Computed values

Within vdW-DF2, W$_{2}$Co$_{3}$Pt$_{4}$(100) (C2/m, monoclinic) (d$_{slab}$ = 12.1 Å) is found to have a net magnetic moment μ of 0.20 μ_B/atom.
Ag$_{2}$PdCoF$_{6}$(110) (P$\bar{1}$, triclinic) (d$_{slab}$ = 9.6 Å) was studied in HSEsol, where its net magnetic moment μ equals 0.30 μ_B/atom.
Within HSE06 hybrid DFT, the (110) surface of Sc2FePt (P4/mmm) (11.2 Å film) is found to have a net magnetic moment μ of 0.45 μ_B/atom.
Within DFT (PBEsol), the (100) surface of TmZnSn2 (P4/nmm) (4.4 Å film) is found to have a net magnetic moment μ of 0.34 μ_B/atom.
The (001) surface of EuI2 (Pnma) (8.2 Å film) was studied in HISS, where its net magnetic moment μ equals 2.33 μ_B/atom.
Within r2SCAN meta-GGA, CoRuCu$_{10}$ (Cm, monoclinic) is found to have a net magnetic moment μ of 0.22 μ_B/atom.
Mn$_{2}$Co$_{4}$Ga$_{2}$C(101) (I4/mmm, tetragonal) (d$_{slab}$ = 8.4 Å) was studied in DFT (PBEsol), where its net magnetic moment μ equals 0.91 μ_B/atom.
Within DFT (PBEsol), MnFe$_{7}$(100) (I4/mmm, tetragonal) (d$_{slab}$ = 5.9 Å) (remark: doubtful) is found to have a net magnetic moment μ of 1.77 μ_B/atom.